formula; space group; method; result
BiSc6P2S3; C2/m, #12; r²SCAN; "3d-projected electron count per Sc site in the occupied bands 1.9; centre of gravity of the occupied Sc 3d states with respect to the Fermi energy -3.23 eV; 6s-projected electron count per Bi site in the occupied bands 1.6; centre of gravity of the occupied Bi 6s states with respect to the Fermi energy -11.56 eV; 6p-projected electron count per Bi site in the occupied bands 3.9; centre of gravity of the occupied Bi 6p states with respect to the Fermi energy -2.80 eV"
SnPd12Mn3; P4/mmm, #123; r²SCAN; V/N 15.2 Å³/atom
SrPb2CrCl8; P2/m; r2SCAN+U+rVV10 shifted to the HSE06 gap; "RI at 589 nm (40° from the c axis) 1.86; n (λ = 589 nm, E at 38° to a) 1.89; refractive index n_b at 589 nm 1.90"
Bi3Sc5S; P63/mcm, #193; r²SCAN; "d_NN(Sc–S) 2.63 angstrom; d_NN(Sc–Bi) 3.00 angstrom"
Ir2SrBaN2; P-4m2, #115; r²SCAN; average interband ε₂ between 800 and 2500 nm 10
AlGaLi2Se4; I-4, #82; r²SCAN; "m_e* in the ab plane 0.34 mₑ; c-axis electron effective mass 0.38 mₑ"
Sn2In3Ag4; C2/m, #12; r²SCAN; V/N 23.1 Å³/atom
In2Zn2Au4Ca3; P-3m1, #164; r²SCAN; "intensity reflection coefficient at 450 nm 60 %; intensity reflection coefficient at 550 nm 57 %; intensity reflection coefficient at 633 nm 61 %; intensity reflection coefficient at 650 nm 62 %"
YNb3Se6; P63/mcm; r²SCAN; electron effective mass 0.51 mₑ
MgSHCl; P63mc, #186; r2SCAN+rVV10; energy separation ΔE to the next valence band 0.00 eV
AlRhRuSc; Pmmm, #47; r²SCAN; "intensity reflection coefficient at 450 nm 44 %; intensity reflection coefficient at 550 nm 45 %; intensity reflection coefficient at 633 nm 42 %; intensity reflection coefficient at 650 nm 41 %"
GaIn2Ir2; Immm, #71; r²SCAN; "absolute value of eQV_zz/h at the gallium nucleus 84.2 MHz; highest zero-field quadrupole resonance frequency of the Ga nuclei 44.0 MHz"